[optB86b-vdW] CdI2-type vanadium ditelluride, atomically thin sheet, 5L: calculated band gap Eg = 0.0 eV
[GGA-PBEsol] SnHfS₄ in Imma, No. 74, (110)-oriented surface, d_slab = 10.3 Å: calculated band gap Eg = 1.1 eV
[PBE+rVV10L] AlScIn₄As₆ in P3m1, No. 156: calculated band gap Eg = 0.5 eV
[r²SCAN] yttrium diboride, (112̄0)-oriented slab, thickness of about 10 Å, with substitution of the outermost Y by Hf: calculated band gap Eg = 0.0 eV
[rev-vdW-DF2] HfSn2S5Se in Cm, sheet, 2 layers: calculated band gap Eg = 0.7 eV
[HSE06+D3(BJ)] SnGeN₂ in Ima2, No. 46: calculated band gap Eg = 1.1 eV
[HSE06@PBE] hafnia in P4₂/nmc, No. 137: calculated band gap Eg = 6.4 eV; vs observed: HfO2 (phase not stated): band gap = 5.5 eV (approximate)
[revPBE+D3(BJ)] CdCaF₄ in P4/mmm, No. 123, (101)-oriented surface, d_slab = 9.5 Å: calculated band gap Eg = 4.3 eV
[r²SCAN] BeGeAs2 in R3m, (11-20) surface, 7.6 Å film: calculated band gap Eg = 0.4 eV
[LDA] NiPd in C2/m, No. 12, (100)-oriented surface, d_slab = 4.3 Å: calculated band gap Eg = 0.0 eV
[PBE+D4] AlSb in F-43m: calculated band gap Eg = 1.2 eV; vs observed: band gap = 1.62 eV (cubic, 298 K)
[LDA] hafnium titanate in I4₁/amd, No. 141, (110)-oriented surface, d_slab = 7.1 Å: calculated band gap Eg = 3.0 eV; vs observed: HfTiO4 (orthorhombic, Pbcn): optical gap = 3.42 eV (nanostructure, nanocrystalline sputtered film, allowed indirect transition, optical transmission)
[PBE+D3(BJ)] ZrHfSe₂Te₂ in C2/m, No. 12: calculated band gap Eg = 0.0 eV
[GGA-PBE] wurtzite aluminum nitride in P6₃mc, No. 186, (101̄0)-oriented surface, d_slab = 5.4 Å: calculated band gap Eg = 2.5 eV; vs observed: bulk AlN (2H, P63mc): band gap = 6.2 eV (direct)
[GGA-PBEsol] Na₆AsPS₈ in P4̄, No. 81: calculated band gap Eg = 1.6 eV
[PBEsol+D3(BJ)] B2 ZnCu, (110)-oriented surface, d_slab = 14.7 Å: calculated band gap Eg = 0.0 eV; vs observed: bulk ZnCu (Pm-3m): band gap = 0 eV (metallic, no gap)
[r²SCAN] PbZn in Pm3̄m, No. 221, (110)-oriented surface, d_slab = 15.5 Å: calculated band gap Eg = 0.0 eV
[HSE06@PBE] AgLi₃PCl in R3m, No. 160, (112̄0)-oriented surface, d_slab = 14.2 Å: calculated band gap Eg = 2.3 eV
[GGA-PBEsol] Pb2ZrTiO6 in Pmm2: calculated band gap Eg = 2.2 eV
[GGA-PBEsol] TiW₃Si₂C₆ in P31m, No. 157: calculated band gap Eg = 0.0 eV
[WC] SnAgCu₂ in Fm3̄m, No. 225: calculated band gap Eg = 0.0 eV
[HSE06@PBE] Mo₃WSSe₇ in Cm, No. 8: calculated band gap Eg = 1.4 eV
[GGA-PBEsol] Ti₂GeSi₃ in C222₁, No. 20, (110)-oriented surface, d_slab = 11.9 Å: calculated band gap Eg = 0.0 eV
[r²SCAN] Ga2AlAs3, (11-20) film, about 8 Å thick ({110} on the underlying cubic axes), with Sb for the outermost As: calculated band gap Eg = 0.7 eV